Calculated properties

[r2SCAN] MnCo3Al2 (space group P4/mmm): bulk modulus = 184 GPa
[r2SCAN] Ni2ZrSrAs2 (space group P6_3/mmc, hexagonal): interband ε2 (0.5 eV) = 15, interband ε2 (0.75 eV) = 20, interband ε2 (1 eV) = 19, interband ε2 (1.25 eV) = 18, interband ε2 (1.5 eV) = 13, interband ε2 (2 eV) = 12
[r2SCAN] Ga2ZnNi4Y (space group R-3m, rhombohedral): reflectance (450 nm) = 52 %, reflectance (550 nm) = 58 %, reflectance (633 nm) = 61 %, reflectance (650 nm) = 62 %
[r2SCAN] Sr3Ni4In4 (space group I-43m): unscreened plasma energy of free electrons = 2.65 eV, lowest plasmon = 11.40 eV, plasmonic quality −ε1/ε2 at 633 nm = 0.21, sunlight absorbed by an opaque piece = 42 %, daylight through a 10 nm film = 33 %, mean interband ε2 from 800 to 2500 nm = 39